Calculated properties

B$_2$AsSb (P$\bar{4}$m2), -2.25% uniaxial strain along [001] by PBEsol -> computed energy gap 0.53 eV
rubidium thallium niobium selenide (RbTl$_2$NbSe$_4$) (I$\bar{4}$2m) by HSE06 -> computed energy gap 2.72 eV
Mg$_2$Zn$_2$S$_3$Se (P3m1) by HSE06 -> computed energy gap 2.96 eV
InGa$_3$P$_3$Sb (P3m1), +0.8% biaxial strain in the (11-20) plane by HSEsol+SOC (remark: doubtful: the gap is so narrow that the bands may be crossed or inverted) -> computed energy gap 0.11 eV
SrAg2PbGe (Imm2) by PBEsol -> computed energy gap 0.00 eV
intermetallic Ti$_2$TaSn (P4/mmm) by LDA -> computed energy gap 0.00 eV
bismuth selenide (Bi$_2$Se$_3$) (P2$_1$/m) by WC -> computed energy gap 0.77 eV [lab value: Bi2Se3 (tetradymite, R-3m): band gap 0.27 eV (298 K)]
tantalum pentoxide (Ta$_2$O$_5$) (Cmmm), +1.5% shear strain between [001] and [100] by HSE06 -> computed energy gap 3.68 eV [lab value: unstrained Ta2O5 (phase not stated): band gap 4.0 eV]
CsRbLi$_2$Br$_2$Cl$_2$ (Amm2) by DD-RSH-CAM -> computed energy gap 7.81 eV
Zn2SnO4 (I-42m) by HSE06 -> computed energy gap 2.81 eV
magnesium hafnate (MgHfO$_3$) (C2/m) by HSE06 -> computed energy gap 4.65 eV
sodium silver titanium selenide (NaAg$_3$TiSe$_4$) (P$\bar{4}$3m) by PBEsol -> computed energy gap 1.18 eV